| formula | symmetry | system | method | remark | surface energy [J/m²] |
|---|---|---|---|---|---|
| MgPdAl (110) surface | Imma | - | r2SCAN | - | 1.33 |
| Mg2Sn2AsP3 | C2 | (101) surface | r²SCAN+rVV10 | - | 0.90 |
| pyrite-type platinum dinitride (302) surface | - | - | r2SCAN | perhaps lowered by a distortion | 2.44 |
| GaSiTe (0001) surface | R-3m | - | r²SCAN+rVV10 | - | 0.13 |
| YHf3O (100) surface | Pm-3m | - | r2SCAN | - | 1.28 |
| MnNi5 | Cmmm | (131) surface | r2SCAN | - | 2.15 |
| Cu2InAlSe4 (110) surface | I-4 | - | r²SCAN+rVV10 | - | 0.69 |
| Hf4NiGe4 (121) surface | Pnma | without spin polarization | PBEsol | - | 1.76 |
| FeCo14Ge (201) surface | P4/mmm | - | r2SCAN | - | 2.33 |
| Ca7Zn24PtO32 (1-10) surface | P1 | - | r2SCAN | - | 0.80 |
| LaPt2B | P6222 | (10-10) surface | r2SCAN | - | 1.39 |
| Ag16CdB15Se32 (110) surface | I-4 | - | r2SCAN | - | 0.18 |
| LaNiGa2 (131) surface | Cmmm | without spin polarization | r2SCAN | - | 1.13 |
| Y2Zn5Si (131) surface | Cmcm | - | r²SCAN+rVV10 | - | 1.64 |
| rock salt manganese monotelluride (100) surface | Fm-3m | - | r2SCAN | - | 0.29 |
| MgMo2O4 (111) surface | Fd-3m | - | r²SCAN+U+rVV10 | - | 2.05 |
| cubic Laves phase GdRh2 (331) surface | - | - | r2SCAN | - | 1.83 |
| FeCo10B3 (110) surface | Fm-3m | - | r2SCAN | - | 2.58 |
| InRuO4 (310) surface | I41md | - | r2SCAN | may be polar | 1.14 |
| CaCu9Sn4 (103) surface | I4/mcm | - | r2SCAN | - | 1.01 |
| CrCl2F (001) surface | Immm | - | r²SCAN+U+rVV10 | - | 0.12 |
| double perovskite Ca2MgIrO6 (111) surface | - | - | r2SCAN | - | 1.38 |
| Pt3Tl2 (0001) surface | P63/mmc | - | r2SCAN | - | 0.85 |
| HfZr2N (221) surface | C2221 | - | r2SCAN | - | 2.19 |
| CoNiSi4 (0001) surface | R-3m | without spin polarization | r2SCAN | - | 1.50 |
| CoGe2 | Cmce | (210) surface, no spin | PBEsol | - | 1.34 |
| Pd2BiPo (10-11) surface | P-6m2 | - | r²SCAN+rVV10 | - | 0.86 |
| Fe5Ga3Ge2 | P21 | (100) surface | r2SCAN | - | 1.14 |
| ScFe4Si2 (211) surface | Pnnm | - | r2SCAN | - | 2.12 |
| YAu2 (110) surface | I4/mmm | - | r2SCAN | - | 1.00 |
| Ir3Si5 | P21/c | (100) surface | r2SCAN | - | 1.87 |
| Cu2CdGeSeS3 (11-2) surface | Cm | - | r2SCAN | - | 0.51 |